{"compound": "Ta2Te", "space_group": "P4/nmm, No. 129", "method": "r2SCAN+D4", "depth of a free layer's highest filled level below the vacuum's [eV]": 3.73, "step in the vacuum level across a free layer [eV]": 0.00, "calculated excess of a free layer's band gap over the crystal's [eV]": 0.00, "net moment of a free layer [μB per nm²]": 0, "exfoliation energy [meV/Å²]": 24.9}